Calculated properties

## Be2SSe in I-42d
GGA-PBEsol results
remark: without LO-TO splitting
highest phonon wavenumber at q = 0 (without LO–TO splitting): 637 cm-1

## Na₇NbO₆ (sodium niobium oxide) in R3
r2SCAN+D3(BJ)-ATM results
static dielectric constant: 12

## Be2Zn2TeSe3 in Pm, -2% biaxial strain in the (100) plane
r²SCAN results
strain energy: 8.137 meV atom⁻¹
mean in-plane normal stress in the tension-positive convention: -3.170 GPa

## MAX-phase CGaMo₂, -1% uniaxial deformation along [11̄00]
LAK results
average DOS within approximately ±0.2 eV of the Fermi level: 0.508 states/eV per atom

## Ba₄Hf₃O₁₀ (barium hafnium oxide) in I4/mmm, under +2.25% shear between [100] and [001]
r²SCAN results
strain energy: 1.564 meV atom⁻¹
σ_shear: 1.438 GPa

## Zr-Ta-Zn compound ZrTaZn in Imma
GGA-PBEsol results
formation energy per atom: -0.1 eV per atom

## ordered Mg₀.₄Zn₀.₆S in R3m, under +3.38% shear between [11̄00] and [112̄0]
PBEsol+D3 results
calculated electronic band gap: 2.5 eV

## ScAuSi (scandium gold silicide) in F4̄3m
GGA-PBEsol results
formation energy per atom: -0.7 eV per atom